DFT results

1. HfSiO4 in #26: HSE06@PBE calculated Eg 6.39 eV [observed: HfSiO4 (amorphous): band gap = 6.0 eV]